Formula  Space group  Case  lab value  Method  Remark  Result
Cd4SSe2Te  Pma2  Bi substituting for Cd (next to 1 S, 1 Se and 2 Te), 1 in 16  -  HSE  -  computed widest gap near the Fermi level 1.592 eV; computed gap between filled and empty levels 0.000 eV
RuNa₄H₆  R-3c, #167  point defect Ir_{Ru}, 1 in every 4 substituted  -  r²SCAN  -  computed widest gap near the Fermi level 2.084 eV; computed gap between filled and empty levels 0.000 eV
CuCs₅As₂  R-3m, #166  -  -  HSE  -  computed widest gap near the Fermi level 1.369 eV; computed gap between filled and empty levels 1.369 eV
GaNiLa₂O₆  C2/m, #12  point defect V_{O}[0] (site 1 of 2), supercell of 40 atoms  -  HISS  -  computed widest gap near the Fermi level 1.243 eV; computed gap between filled and empty levels 0.083 eV; largest spin moment on one atom 1.470 μB
AlIn₂ScN₄  P2/m, #10  point defect C_{N} (next to 2 Al, 3 In and 1 Sc), 1 in every 16 substituted  -  DD-r2SCANH  doubtful  computed widest gap near the Fermi level 1.522 eV; net spin moment of the cell 1 μB; largest spin moment on one atom 0.275 μB
GaBAs₂  Fmm2, #42  point defect Ga_{B}[0] (site 1 of 2), supercell of 32 atoms  -  HSE  -  computed widest gap near the Fermi level 1.261 eV; computed gap between filled and empty levels 1.261 eV
YbCsS₂  R-3m, #166  -  -  HSE  4f levels left out  computed widest gap near the Fermi level 3.045 eV; computed gap between filled and empty levels 3.045 eV
molybdic oxide-II  -  point defect Zn_{Mo}, dopant: Zn, 25%  undoped MoO3 (α, orthorhombic, Pnma): optical gap 3.1 eV (powder, 298 K, approximate, UV-Vis diffuse reflectance)  HSE  doubtful  computed widest gap near the Fermi level 1.460 eV